We ran HSE06 on r2SCAN geometries on an O atom (bonded to 2 In and 1 Zn at 1.99 to 2.09 Å) in InGaZnO4 in a low-density amorphous state at 5.24 g/cm³ (pristine, quenched model 7) (remark: such values missed their lab check; a learned potential made the glass) and found that its ¹⁷O quadrupole coupling constant (C_Q) is 5.43 MHz.
When the etch step (*O)Si(OH)3 + H2O(g) → *OH + Si(OH)4(g) (H2O breaking the last Si-O back bond; once the site has reacted with 2 H2O) on α-cristobalite SiO2(101) with 4.9 single silanols per nm² (1.63 nm² cell) is calculated with r2SCAN+rVV10, the top of the slab's occupied states relative to vacuum at the end of the step, with any evolved gas removed is -7.86 eV, the vacuum-referenced energy of the slab's lowest unoccupied state after reaction and desorption of any volatile product is -1.39 eV and the shift in the out-of-plane dipole per cell relative to the pre-step surface (positive toward vacuum, after reaction and loss of any volatile product) is 0.28 e Å.